Computed values

r2SCAN+rVV10 predicts that SiOF2 (Pnna) (remark: has imaginary modes; without LO-TO splitting) has a highest Γ-point phonon frequency of 1178 cm⁻¹.
HSE06+SOC gives electrons in Sc2SnTe4 (C2/m) a peak thermoelectric power factor per relaxation time at room temperature for a thermopower magnitude of 100 μV/K or more of 12 ×10¹⁰ W/(m K² s).
r2SCAN+SOC predicts that holes in Sr4PtO6 (R-3c) (remark: The holes are so heavy that they may hop rather than move in bands, which the calculation assumes) has an absolute Seebeck coefficient S(T = 900 K) at doping level N = 1e+18 cm⁻³ of 811 uV/K, an absolute Seebeck coefficient S(T = 900 K) at doping level N = 1e+19 cm⁻³ of 613 uV/K, an absolute Seebeck coefficient S(T = 900 K) at doping level N = 1e+20 cm⁻³ of 414 uV/K and an absolute Seebeck coefficient S(T = 900 K) at doping level N = 1e+21 cm⁻³ of 212 uV/K.
r2SCAN predicts that Y2CF2 (P-3m1) has an E_above_hull of 0.0 meV per atom, a cohesion energy of 6.23 eV atom⁻¹ and a crystal density of 5.15 g/cm3.
r2SCAN gives Ta2V3Si (P6_3/mmc) a (1/ρ)(dρ/dT) at room temperature of 0.38 % per K, an electrical resistivity at 77 K of 9.9 μΩ cm, a 300 K resistivity of a 8 nm line along the most conductive of the three axes of 59 μΩ cm, an electronic mean free path λ at room temperature weighted by contribution to the current of 2.0 nm, a Drude relaxation time at room temperature of 5.6 fs and an electronic thermal conductivity from the Wiedemann–Franz law at room temperature of 9.9 W/mK.
r2SCAN+rVV10 predicts that AgCuPSe4 (I-4) (at 300 K) has an ω at 50% κph accumulation (100 nm grains) of 29 cm⁻¹ and an ω at 90% κph accumulation (100 nm grains) of 95 cm⁻¹.
r2SCAN+U predicts that BaNiTeO6 (P312) (at 300 K) has a cubic-to-harmonic force ratio in percent at classical thermal displacements of 13, a % of heat-carrying phonon scattering from 4ph processes of 5 and a coherence contribution to lattice thermal conductivity in percent of 1.
r2SCAN predicts that cubic iron diselenide has a nearest-neighbour bond length d(Fe–Se) of 2.40 Å.